DFT results

MgLaCu₂, film with its surfaces parallel to the (101̄0) planes, thickness ≈ 8 Å, Co substituted for the outermost Cu; DFT (PBEsol); density of states within about 0.2 eV of the Fermi level: 0.813 states/eV per atom; spin polarisation near the Fermi level: -27.24 %; largest spin moment on one atom: 0.907 μB
Ta₂Te₂Se (space group C2/m), 2D form, 2 monolayers; r2SCAN+D3(BJ); density of states within about 0.2 eV of the Fermi level: 0.354 states/eV per atom
RuIr₈ (110) (space group I4/mmm), 22.9 Å slab; DFT (PBEsol); density of states within about 0.2 eV of the Fermi level: 0.915 states/eV per atom
MgHf₂C (112̄0) (space group R3m), 6.5 Å slab; DFT (r2SCAN); density of states within about 0.2 eV of the Fermi level: 0.626 states/eV per atom
Rh3CuZn2 (space group Cmmm), (010) surface, 18.9 Å film; WC; density of states within about 0.2 eV of the Fermi level: 1.258 states/eV per atom
InGa₄Bi, film with its surfaces parallel to the (112̄0) planes, thickness ≈ 7 Å, Sn substituted for the outermost Ga; DFT (LDA) (remark: doubtful); density of states within about 0.2 eV of the Fermi level: 0.548 states/eV per atom
Fe₄Co₃PtNi₂ (010) (space group Amm2), 5.4 Å slab; hybrid DFT (HSE06) (remark: doubtful); density of states within about 0.2 eV of the Fermi level: 0.261 states/eV per atom; spin polarisation near the Fermi level: -20.83 %
Sc8Hf2Zr (space group P-1), (100) surface, 15.8 Å film; DFT (PBEsol); density of states within about 0.2 eV of the Fermi level: 1.679 states/eV per atom
BaCu₂Al (101̄0) (space group P6₃/mmc), 7.4 Å slab; r2SCAN+SOC; density of states within about 0.2 eV of the Fermi level: 0.519 states/eV per atom
UCuBi₂ (100) (space group P4/nmm), 4.5 Å slab; DFT (LDA) (remark: not the ground state); density of states within about 0.2 eV of the Fermi level: 2.936 states/eV per atom; spin polarisation near the Fermi level: 68.15 %; largest spin moment on one atom: 1.823 μB
MoPd3 (space group I4/mmm), (100) surface, 3.8 Å film; DFT (PBEsol); density of states within about 0.2 eV of the Fermi level: 1.239 states/eV per atom
Ca₆Pt₅Ag, film with its surfaces parallel to the (010) planes, roughly 7 Å in thickness, a {110} face of the cubic parent, outermost calcium substituted with strontium; hybrid DFT (HSE06) (remark: doubtful); density of states within about 0.2 eV of the Fermi level: 0.200 states/eV per atom
Hf₆In₂N (0001) (space group P3̄m1), 5.1 Å slab; DFT (LDA); density of states within about 0.2 eV of the Fermi level: 1.053 states/eV per atom
Rh₄Zn₃Sb (100) (space group I4/mmm), 6.5 Å slab; r2SCAN+D3(BJ); density of states within about 0.2 eV of the Fermi level: 0.548 states/eV per atom
WPt4 (space group I4/m); r2SCAN+D3(BJ)-ATM+SOC; density of states within about 0.2 eV of the Fermi level: 0.753 states/eV per atom
Hf₂AlSi₂ (space group Immm); hybrid DFT (HSE06); density of states within about 0.2 eV of the Fermi level: 0.328 states/eV per atom
Ni₈ZnSi₂ (010) (space group Immm), 9.3 Å slab; r2SCAN+rVV10; density of states within about 0.2 eV of the Fermi level: 0.910 states/eV per atom
Au₄Cu (100) (space group I4/m), 9.6 Å slab; DFT (r2SCAN); density of states within about 0.2 eV of the Fermi level: 0.282 states/eV per atom
Zr2NbAg (space group P4/mmm), (110) surface, 9.6 Å film; hybrid DFT (HSE06) (remark: doubtful); density of states within about 0.2 eV of the Fermi level: 0.879 states/eV per atom
Zr₃Ta₂C₅ (space group C2/m); r2SCAN+SOC; density of states within about 0.2 eV of the Fermi level: 0.231 states/eV per atom
WIrCo₂ (space group Cmcm); optB88-vdW; density of states within about 0.2 eV of the Fermi level: 0.833 states/eV per atom; spin polarisation near the Fermi level: 6.88 %; largest spin moment on one atom: 0.337 μB
YAgSn, film with its surfaces parallel to the (101̄0) planes, thickness ≈ 8 Å, Cd substituted for the outermost Ag; SOGGA; density of states within about 0.2 eV of the Fermi level: 0.756 states/eV per atom
Nb₂Rh₃Zn (110) (space group P4/mmm), 4.1 Å slab; DFT (PBEsol) (remark: doubtful); density of states within about 0.2 eV of the Fermi level: 0.760 states/eV per atom
Ta₃W₂Mo₃ (100) (space group Immm), 4.8 Å slab; DFT (PBEsol); density of states within about 0.2 eV of the Fermi level: 1.332 states/eV per atom